First-principles data

DD-PBE0 gives α-cristobalite SiO2 (P41212) a computed band gap E_g of 10.2 eV. Experimentally, SiO2 (hexagonal, P3121) has a band gap of 8.9 eV (direct).
HSE06+D3 predicts that BaSeSO6 (R3) has a computed band gap E_g of 5.5 eV.